Computed values

Within r²SCAN+U+rVV10, YCrI6 (C2) is found to have a sizes of spin moments (with spin-orbit coupling, Cr) of 3.22 μB and a net spin moment (with spin-orbit coupling) of 3.02 μB per formula unit.
The (33-1) face of Mg2Te3Zn (Cc, No. 9) (terminated by Mg2Te3Zn over Mg2Te3Zn, from the bulk band edges) was studied in HSE06, where its ionization energy equals 6.10 eV.
Within r²SCAN+rVV10 with HSE06 band edges, N on Se's site in δ-GaSe (P63mc) (site 2b at 1/3 2/3 0.61) is found to have a unpaired electrons (charge 0) of 1 and a unpaired electrons (charge -1) of 0.00.
Within HSE06, the Mg–H complex (Mg_Ti–H_i) in anatase titanium dioxide (remark: shallow levels aren't counted) is found to have a lowest stable charge of -1 e.
Within r2SCAN, a random alloy of NiAl0.5Zn0.5 (Pm-3m) is found to have a mean nearest neighbour distances (Ni–Al) of 2.47 Å and a mean nearest neighbour distances (Ni–Zn) of 2.48 Å.
Within r²SCAN+rVV10, the (010) surface of Ag2CrTe4 (Imma) (ending in half a plane of Ag over Te) is found to have an outer atoms move out from slab middle (Ag) of -0.85 Å.
A Eu atom occupying a La lattice site (Eu_La) in AlLa2O6Sc (P2_1/c, No. 14) (in the growth that favours it most) was studied in r²SCAN with HSE06 band edges, where its formation energy with Fermi level at valence band top (charge 0) equals 0.22 eV and its formation energy with Fermi level at valence band top (charge -1) equals 3.22 eV.
The (10-11) face of AsCuGeS (R3m, No. 160) (terminated by a half layer of Cu over As) was studied in r2SCAN, where its work function equals 5.53 eV.
Within r²SCAN+rVV10, a self-trapped hole in AlGaTe3 (Cc, No. 9) (remark: no self-trapped carrier was found) is found to have a trapping energy of 0.00 eV.
Within r²SCAN with HSE06 band edges, Bi vacancy in Bi6SeO12 (R-3) (in equilibrium with the phases into which the crystal would decompose) is found to have a formation energy with Fermi level in mid gap of 1.87 eV.
Within r2SCAN, the (11-1) face of AgAsO5Ti (C2/c, No. 15) (terminated by O over Ti, from the bulk band edges) is found to have an electron affinity of 4.41 eV.
The (130) face of Ir2Ti3W (Cmmm, No. 65) (terminated by a half layer of Ti over WIr2) was studied in r2SCAN, where its tensile surface stress averaged over directions equals 2.8 N/m.
Within PBE0, the Zn–vacancy complex (Zn_Al–Vac_Al) in sapphire (alumina) (remark: Zn_Al–v_Al can rearrange into a lower defect) is found to have a transition level above valence band (-1/-2) of 2.20 eV and a transition level above valence band (-2/-3) of 2.36 eV.
The (110) surface of CrNbO4 (C2/m) (ending in O over O and Cr, from the bulk band edges) was studied in HSE06, where its electron affinity equals 3.54 eV.
Within r2SCAN, the (111) face of FeSi-type GeRu (terminated by Ru over 3 Ge, from the bulk band edges) is found to have an electron affinity of 4.38 eV.
The (11-22) face of ferric selenite (P6_3/m, No. 176) (terminated by O (out of SeO) over 2 O (out of 3 O), SeO, 2 Fe (out of Fe2SeO), SeO (out of Fe2SeO), O (out of 3 O), Se (out of SeO) and O, from the bulk band edges) was studied in r²SCAN+U, where its ionization energy equals 6.95 eV.
Within r²SCAN+rVV10, the (100) face of S4SiSn2 (P2_1/c, No. 14) (terminated by Sn over S, from the bulk band edges) is found to have an electron affinity of 3.05 eV.
Within r²SCAN with HSE06 band edges, interstitial Ag in TmAgSe2 (P212121) (in the growth that favours it most) is found to have a formation energy with Fermi level in mid gap of 0.82 eV.
Within r2SCAN, the (001) face of tetragonal double perovskite CdO6Sr2W (terminated by a half layer of Sr over O) is found to have an empty surface states below conduction bottom of 0.48 eV and a tensile surface stress averaged over directions of -0.8 N/m.
Within r²SCAN+rVV10, Cd4TeSe3 (R3m) is found to have an energy above hull of 14 meV/atom, a cohesive energy of 2.65 eV/atom, a density of 5.66 g/cm³ and a formation energy with spin-orbit coupling of -0.656 eV/atom.
A dilute B atom occupying a Si lattice site (B_Si) in Sb3SiZr5 (P6_3/mcm, No. 193) was studied in r2SCAN (remark: with a chemical potential of -1.56 eV for the replaced atom), where its heat of solution from its element equals -1.27 eV.
A Sn antisite on the Zn site (Sn_Zn) in CZTS (I-42m, No. 121) was studied in r²SCAN with HSE06 band edges (remark: further charges may be stable), where its unpaired electrons (charge +2) equals 0.00, its unpaired electrons (charge +1) equals 1 and its unpaired electrons (charge 0) equals 0.00.
The (0001) face of niobium disulfide (R-3m, No. 166) (terminated by S over Nb) was studied in r²SCAN+rVV10, where its work function equals 5.48 eV.
Within HSE06, N on O's site in Sr3CaHf4O12 (Pm) (site 2c at 0.71 0.29 0.69) (remark: further charges may be stable) is found to have a transition level above valence band (+3/+2) of 1.40 eV, a transition level below conduction band (+3/+2) of 4.50 eV, a transition level above valence band (+2/0) of 1.83 eV, a transition level below conduction band (+2/0) of 4.07 eV, a transition level above valence band (0/-1) of 2.27 eV and a transition level below conduction band (0/-1) of 3.63 eV.